Computed values

Calculations on a slab model of the monoclinic ZrO2 (001) surface (P21/c, free-standing, 2 cation layers) (H2O adsorbed on both faces, 2 per 27 Å² on each) with one-shot HSE06 on r2SCAN+rVV10 orbitals and geometries (remark: this method missed its lab check; sensitive to the arrangement of H; the k-mesh can miss a band edge) yield a depth of the bulk valence band maximum below the average of the two surface vacuum levels of 7.12 eV. With LAK on r2SCAN geometries, we obtain for an O atom (bonded to 3 In; 3.25 Å from the defect) at interstitial H (charge -1; as H on metal; nearest metals Zn at 1.7 Å, Zn at 1.7 Å, Ga at 2.8 Å, Zn at 3.0 Å and In at 3.1 Å) in In-Ga-Zn oxide (amorphous, 5:1:6 metal atomic ratio) (remark: such values missed their lab check; a learned potential made the glass; usually not the lowest form at this charge) an oxygen-17 quadrupolar coupling C_Q of 4.62 MHz. Calculations on the Σ3 [1-10] (441)_1/(225)_2 asymmetric tilt boundary in a bcc Ta bicrystal with r²SCAN (remark: not checked against measurements; a lower structure may exist; may depend on the cell's size) yield a reversible work of separation into plain, relaxed crystal faces of 4.48 J/m². Calculations on monoclinic (P21/c) Hf0.5Zr0.5O2 with Lu on 12.5% of the cation sites and Nb on 12.5% of the cation sites (stress-free, one quasi-random Hf12Zr12Lu4Nb4O64 cell) with HSE06 on r2SCAN+rVV10 geometries (remark: not checked against measurements) yield a theoretical band gap Eg (counting any defect levels) of 4.35 eV. With HSE06, we obtain for Co on Si's site in 4H-SiC [P63mc] (4H polytype, charge 0, spin 1/2, on the hexagonal site of Si, about Cs symmetry, nucleus: Si with 4 C at 1.88 to 1.89 Å, 3.12 Å from the atom with the most spin, mean of 3 alike) (remark: may be spin-contaminated; the isotropic part lacks core polarization) a smallest-magnitude principal value of the ²⁹Si hyperfine tensor of -22.1 MHz, a ²⁹Si A-tensor principal component of second-largest magnitude of -23.0 MHz and a largest-magnitude principal value of the ²⁹Si hyperfine tensor of -27.6 MHz. Calculations on a Zn atom (bonded to 4 O; 3.53 Å from the defect) at interstitial H (charge +1; as a hydroxyl; nearest metals Ga at 2.5 Å, In at 2.7 Å, In at 3.0 Å, In at 3.3 Å and Zn at 3.5 Å) in amorphous In-Ga-Zn oxide (In:Ga:Zn = 2:1:1) with LAK on r2SCAN geometries (remark: such values missed their lab check; a learned potential made the glass) yield a QCC C_Q for Zn-67 of 26.7 MHz. With transition-state theory on r2SCAN+rVV10, we obtain for the reaction [C5H7O2]* + CoCp2 → C5H5* + [C5H7O2]Co(C5H5)* (CoCp2 = bis(cyclopentadienyl)cobalt) at a full inhibitor layer of acetylacetone (enol) (bound by Hacac → C5H7O2* + ½ H2; 2.7 per nm²) on bare (0001) face of cobalt (1.47 nm² slab cell, gas phase at 10 Pa) (remark: not checked against measurements; a structure isn't fully relaxed; from a constrained structure, not a true saddle; the final products' energy is unknown; with estimated vibrations) a common logarithm of the net per-site reaction rate in s⁻¹ at 150 °C, competition from other reactions ignored of -32.3, a common logarithm of the net per-site reaction rate in s⁻¹ at 250 °C, competition from other reactions ignored of -26.3 and a common logarithm of the net per-site reaction rate in s⁻¹ at 350 °C, competition from other reactions ignored of -22.3. Calculations on an inhibitor layer of (3-aminopropyl)triethoxysilane (bound by APTES + OH* → SiC9H22NO3* + H2O) on amorphous Al2O3 with 7.2 OH per 100 Å² of surface (1.11 nm² supercell, coverage of 0.9 molecules/nm²) with r2SCAN+rVV10 (remark: another form of the layer is likelier; one patch of a glass that a learned potential made; some protons have moved; the slab has a lower form) yield a ⟨d(N–Al)⟩ for bonds to the surface of 2.24 Å, a mean Bader (QTAIM) charge of a molecule's largest adsorbed fragment of 0.00 e and a change in cell dipole moment relative to the uninhibited surface, positive with the positive end outward of 0.51 e Å. With r²SCAN, we obtain for N on O's site in amorphous In-Ga oxide (In:Ga = 1:1) (charge -1, as a nitride ion, with N bonded to Ga at 1.88 Å, Ga at 1.91 Å, In at 2.09 Å, Ga at 2.28 Å) (remark: a learned potential made the glass) a harmonic wavenumber of the highest localised defect vibration (host immobilised) of 695 cm-1 and a Bader charge on that N atom of -1.60 e. Calculations on Gd,Ta-codoped polar orthorhombic ZrO2 (Pca2₁) with 3.12% Gd and 3.12% Ta on the cation sites (zero stress, one Zr30GdTaO64 special quasirandom structure (SQS)) with PBEsol (remark: not checked against measurements) yield a cell parameter a of 5.262 Å, a b-axis lattice constant of 5.058 Å and a cell parameter c of 5.078 Å. With RPBE on r2SCAN geometries, we obtain for Zn diffusion by exchange with a vacancy in Al3Sc (scandium trialuminide) [Pm-3m, No. 221] (on the Al sublattice, in a pair with one Al vacancy) (remark: not checked against measurements) an impurity–vacancy binding energy (positive if attractive) of -0.04 eV. With LAK on r2SCAN geometries, we obtain for a Ga atom (bonded to 5 O at 1.89 to 2.00 Å) in amorphous GaZnO_x (Ga/Zn = 5/1) (quenched sample no. 1, free of defects) (remark: such values missed their lab check; a learned potential made the glass) a ⁷¹Ga quadrupole coupling constant (C_Q) of 24.7 MHz. Calculations on an O atom (bonded to 1 Ga and 2 Zn; 3.58 Å from the defect) at interstitial H (charge +1; as a hydroxyl; nearest metals In at 2.5 Å, Ga at 2.6 Å, Ga at 2.7 Å, Zn at 2.7 Å and In at 3.0 Å) in amorphous InGaZnO4 with HSE06 on r2SCAN geometries (remark: such values missed their lab check; a learned potential made the glass) yield an oxygen-17 quadrupolar coupling C_Q of 5.14 MHz. With rev-vdW-DF2, we obtain for Pt substituting for one Si atom at a depth of 0.4 Å in Si-terminated ZrSi2(021) (axes c < a < b, Pt relaxes off the site) a Pt height above the topmost atoms of the clean surface of -2.18 Å, an off-center displacement of Pt of 1.77 Å, a shortest Pt–Si distance of 2.31 Å, a Pt Bader charge of -2.18 e and a greatest distance moved by a host atom of 0.36 Å. Calculations on the gas-phase reaction Rh(hfac)(chd) → Rh(hfac) + chd (chd: 1,3-cyclohexadiene, hfac: hexafluoroacetylacetonato) with a collision-limit estimate on ωB97M-V//PBE0-D3(BJ) (remark: not checked against measurements; unsure, as CCSD(T) disagrees; a ground state's spin is unsure) yield a common logarithm of an upper bound on the high-pressure-limit rate constant in s⁻¹ at 200 °C of -11.3, a common logarithm of an upper bound on the high-pressure-limit rate constant in s⁻¹ at 300 °C of -5.6 and a common logarithm of an upper bound on the high-pressure-limit rate constant in s⁻¹ at 400 °C of -1.6. Calculations on the reaction IrCp(CO)2(g) + 25/2 O3(g) → Ir(s) + 5 CO2(g) + 2 CO(g) + 25/2 O2(g) + 5/2 H2O(g) with CCSD(T) with measured sublimation enthalpies yield a ΔH_298K for the reaction of -45.81 eV.